At the hybrid DFT (HSE06) level, the (001) surface of YSc2Te4 (space group C2/m) (19.2 Å film) shows a WF of 4.60 eV.

According to DFT-PBEsol, a film, in (101̄0) orientation, of TlYMg (t ≈ 13 Å, outermost Tl atoms replaced with Al) has a WF of 3.33 eV.

At the DFT (r2SCAN) level, PtFeTa₄(101) surface (space group P4/mcc) (5.9 Å thick) shows a WF of 4.29 eV.

According to hybrid DFT (HSE06), Al₅CoRu₄(110) surface (space group P4/mmm) (8.3 Å thick) has a WF of 4.86 eV.

At the hybrid DFT (HSE06) level, the (100) surface of PdZrSb2 (space group P4/nmm) (8.5 Å film) shows a WF of 4.46 eV.

According to DFT (LDA), RuPu(110) surface (space group Pm3̄m) (4.7 Å thick) (remark: doubtful) has a WF of 3.63 eV.

According to DFT-PBEsol, ScSmSi(100) surface (space group I4/mmm) (8.5 Å thick) has a WF of 2.92 eV.

According to hybrid DFT (HSE06), Hf₂CSb(112̄0) surface (space group P6₃/mmc) (8.4 Å thick) has a WF of 4.07 eV.

According to r²SCAN+SOC, CuPdZrMg(110) surface (space group F4̄3m) (6.8 Å thick) has a WF of 3.77 eV.

At the hybrid DFT (HSE06) level, a (110) film of YNiCu (about 9 Å thick (on the ordered crystal's own axes), with Ag for the outermost Cu) shows a WF of 3.48 eV.

According to DFT (r2SCAN), Ag₂H₂F₅(100) surface (space group Immm) (3.5 Å thick) has a WF of 7.99 eV.

At the DFT (r2SCAN) level, Cu₆Au₅Ni(010) surface (space group Cmmm) (11.7 Å thick) shows a WF of 4.80 eV.

According to hybrid DFT (HSE06), Pd₃Ir(100) surface (space group I4/mmm) (7.8 Å thick) has a WF of 5.26 eV.

According to DFT-PBEsol, SnIn₈(001) surface (space group I4/mmm) (7.5 Å thick) has a WF of 4.04 eV.

According to r²SCAN+rVV10, the (110) surface of CoCu3Al4 (space group P4/mmm) (6.2 Å film) has a WF of 4.74 eV.

At the DFT-PBEsol level, Sc₅CN₄(001) surface (space group I4/m) (4.5 Å thick) shows a WF of 3.94 eV.